Calculated properties

Calculations on a C dopant on an O site in Ge(SeO3)2 (P2_1/c) (site 4e at 0.28 0.16 0.98) with DD-RSH-CAM yield a (4+/3+) thermodynamic transition level above the valence band edge of 1.17 eV, a (4+/3+) thermodynamic transition level below the conduction band edge of 6.64 eV, a (1−/2−) thermodynamic transition level above the valence band edge of 5.36 eV and a (1−/2−) thermodynamic transition level below the conduction band edge of 2.45 eV.
Calculations on a S-on-Zn antisite defect in defect chalcopyrite ZnGa2S4 (I-4) with HSE06 yield a (1+/0) thermodynamic transition level above the valence band edge of 0.74 eV, a (1+/0) thermodynamic transition level below the conduction band edge of 2.80 eV, a (0/2−) thermodynamic transition level above the valence band edge of 2.21 eV and a (0/2−) thermodynamic transition level below the conduction band edge of 1.33 eV.
Calculations on a defect pair of a B dopant on a Si site and a missing C atom in 4H-SiC with r2SCAN yield a (1+/0) thermodynamic transition level above the valence band edge of 1.73 eV and a (0/1−) thermodynamic transition level above the valence band edge of 2.30 eV.
Calculations on a Ba dopant on a K site in RbKS (Pnma) with r2SCAN+rVV10 with HSE06 band edges yield a (1+/0) thermodynamic transition level above the valence band edge of 3.33 eV and a (1+/0) thermodynamic transition level below the conduction band edge of 0.08 eV.
With HSE06, we obtain for an Ag interstitial in chalcopyrite AgInS2 (I-42d) a (1+/0) thermodynamic transition level above the valence band edge of 1.51 eV and a (1+/0) thermodynamic transition level below the conduction band edge of 0.02 eV.
With HSE06, we obtain for an In-on-Bi antisite defect in BiIn2GaS6 (P2_1/m) (remark: further charges may be stable) a (0/1−) thermodynamic transition level above the valence band edge of 2.02 eV, a (0/1−) thermodynamic transition level below the conduction band edge of 0.70 eV, a (1−/2−) thermodynamic transition level above the valence band edge of 2.26 eV and a (1−/2−) thermodynamic transition level below the conduction band edge of 0.46 eV.
With r2SCAN+rVV10 with HSE06 band edges, we obtain for a N dopant on a Te site in Ba2Ge2Te5 (Pna2_1) (site 4a at 0.06 0.68 0.95) a (0/1−) thermodynamic transition level above the valence band edge of 0.09 eV and a (0/1−) thermodynamic transition level below the conduction band edge of 1.26 eV.
With HSE06, we obtain for a missing H atom in Mg(NH3)2Cl2 (C2/m) (site 8j at 0.19 0.4 0.86) (remark: The perfect crystal gains by a distortion that a defect or a carrier set off in another calculation, so it is probably unstable at 0 K, and these numbers are for the undistorted form) a (1+/0) thermodynamic transition level above the valence band edge of 1.39 eV, a (1+/0) thermodynamic transition level below the conduction band edge of 4.99 eV, a (0/1−) thermodynamic transition level above the valence band edge of 3.23 eV and a (0/1−) thermodynamic transition level below the conduction band edge of 3.14 eV.